With DFT-PBEsol, we obtain for the Pu(001) surface (Fddd) (10.5 Å thick) a mean density of states in a window of roughly ±0.2 eV centred on EF of 2.836 states/eV per atom.